Computed values

RPBE run on Sc diffusion in bulk Al (remark: the same calculation in r2SCAN missed its lab check) finished: migration barrier of the pair of substitutional Sc and a vacancy on Al sites = 0.87 eV